First-principles data

formula, space group, case, functional, remark, result
Cd5Se3Te2(100), I-4m2, film thickness 6.6 Å, PET-OMat-S (machine-learned potential), -, surface energy 0.25 J m⁻²
BaMgAu, -, "film, in (101) orientation,, slab thickness of about 12 Å, indexed in the ordered cell, Au atoms nearest the surface replaced with Ge", PBEsol, -, "near-Fermi-level density of states (DOS, window half-width ≈ 0.2 eV) 0.693 states/eV per atom"
CsRbZn2P2, P-3m1, "Cs-site Ba (Ba_Cs), sublattice concentration 1/4", HSE06, -, computed maximum gap around the Fermi energy 0.900 eV; computed HOMO-LUMO gap 0.000 eV
BaPdSi3(100), I4mm, film thickness 4.4 Å, r2SCAN+SOC, -, E_vac − E_F 3.42 eV
NbMoSe4, R3m, "neutral Nb-on-Mo antisite, 24-atom cell", v2-sregTM, -, "near-Fermi-level density of states (DOS, window half-width ≈ 0.4 eV) 0.559 states/eV per atom"
braggite PdPt3S4, -, -, r2SCAN, -, a 6.442 Å; c-axis length 6.616 Å
Zr6N5O, C2/m, "(010) surface, 9.7 Å film", r2SCAN, -, surface energy 2.99 J m⁻²
SrPtGa3, I4mm, "Pt-site Au (Au_Pt), sublattice concentration 1/5", r2SCAN, -, "near-Fermi-level density of states (DOS, window half-width ≈ 0.4 eV) 0.389 states/eV per atom"
Ta4ReMo2Ir, Pmmm, -, PET-OMAD-S (machine-learned potential), -, atomic volume 16.1 Å3/atom
ZnIr2Te4, I41/amd, "Zn-site Ga (Ga_Zn), sublattice concentration 1/4", PET-OMat-S+D3(BJ) (machine-learned potential), -, energy of substitution 0.22 eV
Ba2As, Pnma, -, PBEsol, -, "near-Fermi-level density of states (DOS, window half-width ≈ 0.4 eV) 0.836 states/eV per atom"
Cd5S3Se2, Immm, "neutral S vacancy defect (v_S) (site 2 of 2), 30-atom simulation cell, with respect to the elemental phases", PET-OMat-S+D3(BJ) (machine-learned potential), -, E_form 2.52 eV
TaCrN(10-10), P31m, film thickness 13.1 Å, PBEsol, -, surface energy 2.78 J m⁻²
Pd8Al7Ir, P1, close dopant pair, HSE06, -, "near-Fermi-level density of states (DOS, window half-width ≈ 0.4 eV) 0.280 states/eV per atom"
Au4Cu2Zn3, -, "film, in (001) orientation,, slab thickness of about 12 Å, indexed in the ordered cell, Au atoms nearest the surface replaced with Ag", PBEsol, -, E_vac − E_F 4.34 eV
D024 TiPt3, -, "Pt-site Cu (Cu_Pt) (site 2 of 2), sublattice concentration 1/24", SevenNet-l3i5 (machine-learned potential), -, energy of substitution 0.75 eV
Tl2MnSnTe4, I-42m, "neutral Te-on-Sn antisite (Te_Sn), 32-atom simulation cell, with respect to the elemental phases", PBEsol, not the ground state, E_form 1.33 eV
Ti4NbMoSi2, Pm, -, r2SCAN, -, D_calc 5.875 g/cm^3; avg. NN distance r_NN 2.543 Å; a 4.964 Å; unit-cell edge length b 4.982 Å; c-axis length 4.989 Å; angle β between the conventional lattice vectors a and c 90.24 °
Ga4PAs3, Pm, "As-site Te (Te_As) (site 5 of 6), sublattice concentration 1/12", LDA, doubtful: it includes the strain energy of another functional's geometry, energy of substitution 1.05 eV
LaCoAl6, P4/mmm, "Ge substituting for Al (5-fold site), 1 in 24", AM05, -, "near-Fermi-level density of states (DOS, window half-width ≈ 0.4 eV) 0.375 states/eV per atom"
Lu3TeSe2H3, R32, -, PBEsol, -, isotropic aggregate V_P 4.366 km/s; transverse wave speed c_T in a polycrystalline solid 2.696 km/s; Debye temperature from elastic constants 352.1 K
LaZrAs, P4/nmm, -, r2SCAN, -, a 4.238 Å; c-axis length 8.316 Å
W4PtCuAl10, Fmmm, "Al-site Ge (Ge_Al) (next to 6 Al, 1 Cu, 1 Pt and 4 W), sublattice concentration 1/20", r2SCAN, -, "near-Fermi-level density of states (DOS, window half-width ≈ 0.4 eV) 0.241 states/eV per atom"
Sc4RhPt2Pd, R-3m, "neutral Sc-on-Pd antisite, 32-atom cell", HSE06, -, "near-Fermi-level density of states (DOS, window half-width ≈ 0.4 eV) 0.547 states/eV per atom"
Cs2NaTiCl6, -, "film, in (110) orientation,, thickness ≈ 11 Å", HSE06, -, maximum local spin moment 0.873 μB
Li2Ti6O13, C2/m, "Sn substituting for Ti (site 2 of 3), 1 in 12", SevenNet-l3i5+D3(BJ) (machine-learned potential), -, energy of substitution 4.62 eV
Zn8S6TeSe, Pm, -, PBEsol, -, CBM effective mass 0.14 m_0
CoGa2Al6(001), Immm, film thickness 18.7 Å, r2SCAN+rVV10, -, E_vac − E_F 4.58 eV
Hf2TiOs, P4/mmm, -, LDA, -, "near-Fermi-level density of states (DOS, window half-width ≈ 0.4 eV) 1.157 states/eV per atom"
Sc2In2GaN5, R-3m, -, HSE06, -, a 3.197 Å; c-axis length 38.51 Å
Ca2Ni4AlSi3, C222, "Si-site Pb (Pb_Si) (4-fold site), sublattice concentration 1/9", r2SCAN+SOC, -, energy of substitution 1.41 eV
Ca2CoNi3P4, P-4m2, "neutral Ca-on-Co antisite, 40-atom cell", PBEsol, -, "near-Fermi-level density of states (DOS, window half-width ≈ 0.4 eV) 0.475 states/eV per atom; electron spin polarization in an energy window around E_F -4.49 %; maximum local spin moment 0.562 μB"